Crystal & Space group & Functional & Energy spacing of the two uppermost valence bands [eV] \\
\hline
K2NaH3 & P-3m1 & r²SCAN & 0.08 \\
orthorhombic Rb4Au2BiSb & No. 38 & r²SCAN+rVV10 & 0.44 \\
triclinic Bi4V2O11 & No. 2 & r²SCAN & 0.14 \\
orthorhombic K2PbF4 & No. 55 & r²SCAN & 0.00 \\
tetragonal LiThF5 & No. 88 & r²SCAN & 0.00 \\
monoclinic Y2Ag3ScS6 & No. 12 & r²SCAN & 0.24 \\
Rb3Dy3TeS8 & R-3m & r²SCAN+rVV10 & 0.53 \\
Cs2RbAsCl6 & Fm-3m & r²SCAN+rVV10 & 1.07 \\
orthorhombic BNH2F2 & No. 36 & r²SCAN+rVV10 & 0.65 \\
tetragonal Ti2Pd2InBi & No. 122 & r²SCAN & 0.00 \\
cubic Cs2RbTlF6 & No. 225 & r²SCAN & 0.00 \\
tetragonal SbOF3 & No. 136 & r²SCAN+rVV10 & 0.00 \\
monoclinic Cs2Tl2MgBr6 & No. 12 & r²SCAN+rVV10 & 0.33 \\
cubic Rb2LiPCl6 & No. 225 & r²SCAN+rVV10 & 1.02 \\
monoclinic Ag2PbCl4 & No. 12 & r²SCAN+rVV10 & 0.18 \\
tetragonal NdOBr & No. 129 & r²SCAN & 0.02 \\
triclinic C18H17FO4 & No. 2 & r²SCAN+rVV10 & 0.07 \\
orthorhombic C8H16Br4S4Sn & No. 63 & r²SCAN+rVV10 & 0.00 \\
rhombohedral Li2TlSbBr6 & No. 148 & r²SCAN+rVV10 & 1.32 \\
tetragonal ZnInAlSe4 & No. 82 & r²SCAN+rVV10 & 0.00 \\
monoclinic HfI4 & No. 15 & r²SCAN+rVV10 & 0.00 \\
orthorhombic LaGaOS2 & No. 57 & r²SCAN & 0.20 \\
tetragonal Rb2CuCl5 & No. 107 & r²SCAN+rVV10 & 0.30 \\
rhombohedral Na4Sm3TmS8 & No. 166 & r²SCAN & 0.00 \\